CaPd2Pt2Ag in Imm2, orthorhombic / DFT (PBEsol) / volume: 17.3 Å³ per atom
LiPbF3 in R3m, rhombohedral / r2SCAN meta-GGA / volume: 12.0 Å³ per atom